Q: What does HSE06 on r2SCAN geometries give for an O atom (bonded to 2 In and 2 Ga at 1.85 to 2.50 Å) in In-Ga-O in the amorphous phase (In:Ga at. ratio 1:1) (pristine structure from quench run 5) (remark: such values missed their lab check; a learned potential made the glass)?
A: The oxygen-17 quadrupolar coupling C_Q is 3.73 MHz.

Task: estimate the LAK on r2SCAN geometries result for an O atom (bonded to 2 In and 1 Ga; 2.86 Å from the defect) at an O vacancy (charge +2; the missing O was bonded to 3 In and 1 Zn; nearest metals Zn at 2.1 Å, In at 2.3 Å, In at 2.4 Å, In at 2.6 Å and Ga at 3.8 Å) in amorphous In-Ga-Zn oxide (In:Ga:Zn = 3:1:1) (remark: such values missed their lab check; a learned potential made the glass).
Answer: oxygen-17 quadrupolar coupling C_Q 5.99 MHz

Q: What does DFT (r2SCAN) give for an O atom (bonded to 2 In and 1 Ga; 2.78 Å from the defect) at an O vacancy with one H 2.7 Å away (charge -1; as H on metal; the missing O was bonded to 1 In and 2 Ga; the metals nearest to the vacant site are Ga at 0.8 Å, In at 2.3 Å, Ga at 2.8 Å, Ga at 3.2 Å and Ga at 3.5 Å) in In-Ga-O in the amorphous phase (In:Ga at. ratio 1:2) (remark: such values missed their lab check; a learned potential made the glass; metals trap two of the electrons, and in HSE06 such forms are almost never as stable as charge +1)?
A: The oxygen-17 quadrupolar coupling C_Q is 6.00 MHz and the EFG asymmetry parameter η is 0.61.

Q: What does LAK on r2SCAN geometries give for an O atom (of a hydroxyl; neighbours Ga at 1.92 Å (which has 5 O), Zn at 2.17 Å (5 O), Zn at 2.31 Å (5 O); H at 0.984 Å; 0.98 Å from the defect) at interstitial H (charge -1; as a hydroxyl; nearest metals Ga at 2.5 Å, Zn at 2.5 Å, Ga at 2.5 Å, Ga at 2.5 Å and Ga at 2.7 Å) in amorphous In-Ga-Zn oxide (In:Ga:Zn = 1:4:1) (remark: such values missed their lab check; a learned potential made the glass; metals trap two of the electrons, and in HSE06 such forms are almost never as stable as charge +1; includes a lasting rearrangement of the glass)?
A: The oxygen-17 quadrupolar coupling C_Q is -3.94 MHz and the EFG asymmetry parameter η is 0.71.

Task: estimate the DFT (r2SCAN) result for an O atom (bonded to 4 Zn; 2.98 Å from the defect) at an O vacancy with one H 4.4 Å away (charge -1; as H on metal; the missing O was bonded to 2 In and 2 Zn; the metals nearest to the vacant site are In at 1.8 Å, In at 2.0 Å, Zn at 2.2 Å, Zn at 3.2 Å and In at 3.5 Å) in In-Zn-O in the amorphous phase (In:Zn at. ratio 2:1) (remark: such values missed their lab check; a learned potential made the glass; the structure isn't a minimum in HSE06; it may ionize in a larger cell; metals trap two of the electrons, and in HSE06 such forms are almost never as stable as charge +1).
Answer: oxygen-17 quadrupolar coupling C_Q -1.12 MHz and EFG asymmetry parameter η 0.79

Q: What does HSE06 on r2SCAN geometries give for an O atom (bonded to 1 Ga and 3 Zn; 3.89 Å from the defect) at an O vacancy with one H 2.5 Å away (charge -1; as H on metal; the missing O was bonded to 1 Ga and 2 Zn; the metals nearest to the vacant site are Zn at 1.3 Å, Ga at 1.7 Å, Ga at 2.8 Å, Zn at 2.9 Å and Zn at 3.4 Å) in a-InGaZnO (In:Ga:Zn = 1:3:6) (remark: such values missed their lab check; a learned potential made the glass; metals trap two of the electrons, and in HSE06 such forms are almost never as stable as charge +1)?
A: The oxygen-17 quadrupolar coupling C_Q is 3.27 MHz.

Q: What does HSE06 on r2SCAN geometries give for an O atom (bonded to 4 In; 2.84 Å from the defect) at an O vacancy (charge +2; the missing O was bonded to 4 In; nearest metals In at 2.1 Å, In at 2.3 Å, In at 2.6 Å, In at 2.7 Å and In at 3.3 Å) in amorphous In₂O₃ (remark: such values missed their lab check; a learned potential made the glass)?
A: The oxygen-17 quadrupolar coupling C_Q is -3.14 MHz.

Q: What does DFT (r2SCAN) give for an O atom (bonded to 3 Ga; 2.87 Å from the defect) at interstitial H (charge -1; as H on metal; nearest metals Ga at 1.6 Å, In at 2.3 Å, Ga at 3.0 Å, In at 3.1 Å and Ga at 3.2 Å) in In-Ga-O in the amorphous phase (In:Ga at. ratio 1:5) (remark: such values missed their lab check; a learned potential made the glass; usually not the lowest form at this charge)?
A: The oxygen-17 quadrupolar coupling C_Q is 5.02 MHz and the EFG asymmetry parameter η is 0.64.